Simulation summary

According to PBEsol, TiTaAl6 (Cmmm, no. 65) has an E_form of -0.37 eV atom⁻¹.
At the LDA level, a sheet of PbSn3O4 (+2.4% uniaxial strain along a shortest lattice vector, other dimensions held) (remark: doubtful) shows an ionization potential of 4.85 eV.
At the mBJ level, SrCaZr2O6 (Pmm2, no. 25) shows a theoretical min. direct gap of 4.544 eV.
At the PBEsol level, Co2Al13Pb (Amm2, no. 38) shows a density of states within about 0.4 eV of the Fermi energy of 0.524 states/eV per atom.